Calculated properties

* 2H-WSe2, Ti-for-W substitution (TiW), 2H polytype, at the measured lattice, charge 0, atom: W with 6 Se at 2.51 to 2.53 Å, 3.3 Å from the defect: PBEsol ΔSCF on r2SCAN geometries (remark: such values missed their lab check, which had only other elements; the ground state's spin is unsure) W 4f core-level shift relative to the perfect crystal -0.25 eV
* monoclinic-phase HfO2(010) capacitor with W(110) electrodes and 5.6 excess O atoms per nm², W atom (bonded to 1 O at 2.17 Å and 10 W at 2.68 to 3.21 Å; bonded to the added O; 4.4 Å into the electrode from the electrode's outer plane) at interstitial O (3.5 Å into the electrode from the electrode's outer plane) in a stack: PBEsol ΔSCF on r2SCAN geometries (remark: atoms' shifts narrowly missed their lab check; one small model of the interface) E_B(W 4f, with defect) − E_B(W 4f, same atom without defect) 0.26 eV, W 4f ΔBE, initial-state part (with defect minus without, same atom) 0.35 eV, final-state (screening) contribution to the W 4f binding energy shift relative to the same atom in the defect-free structure -0.09 eV
* InGaZnO4 (space group #10), Zn–W complex (ZnGa–WIn), Ga and Zn ordered in rows, charge +2, on the In site with 6 O at 2.15 to 2.21 Å, atom: W with 6 O at 1.84 to 2.07 Å, part of the defect: HSE06 ΔSCF on r2SCAN geometries (remark: such values missed their lab check, which had only other elements) W 4f XPS chemical shift vs. W on the Ga site (q = +3) -0.70 eV
* amorphous HfO2 on monolayer WSe2, W atom (bonded to 6 Se at 2.51 to 2.53 Å; 3.2 Å into the monolayer WSe2 from the interface) in a stack: r2SCAN ΔSCF on HSE06+D3(BJ) geometries (remark: atoms' shifts narrowly missed their lab check; one small model of the interface) core-level W 4f binding-energy shift (relative to the mean line inside the monolayer WSe2) -0.01 eV
* 2H-WS2, H interstitial (H_i), 2H polytype, at the measured lattice, charge +1, atom: W with 1 H at 1.85 Å and 6 S at 2.39 to 2.44 Å, 1.9 Å from the defect: PBEsol ΔSCF on r2SCAN geometries (remark: such values missed their lab check, which had only other elements) W 4f core-level shift relative to the perfect crystal 0.78 eV
* HfZrO4 (space group Pc), W on Hf's site next to interstitial O, polar orthorhombic phase, Hf and Zr in alternate (001) planes, charge +2, on the O site with 2 Zr at 2.04 to 2.16 Å and 1 Hf at 2.13 Å, atom: W with 7 O at 1.86 to 2.14 Å, part of the defect: r2SCAN ΔSCF (remark: such values missed their lab check, which had only other elements) W 4f XPS chemical shift vs. W on the Hf site (q = +2) -0.08 eV, initial-state component of the W 4f XPS chemical shift, referenced to tungsten substituting for hafnium in the +2 charge state -0.06 eV, final-state contribution to the W 4f core-level shift relative to W on the Hf site in charge state +2 -0.02 eV
* amorphous Al2O3 between W(110) electrodes with 6.2 more O per nm², W atom (bonded to 1 O at 2.06 Å and 10 W at 2.69 to 3.25 Å; bonded to the added O; 4.4 Å into the electrode from the electrode's outer plane) at interstitial O (3.3 Å into the electrode from the electrode's outer plane) in a stack: LAK ΔSCF on r2SCAN geometries (remark: atoms' shifts narrowly missed their lab check; one small model of the interface; the stack has a lower, rebuilt form) E_B(W 4f, with defect) − E_B(W 4f, same atom without defect) 0.24 eV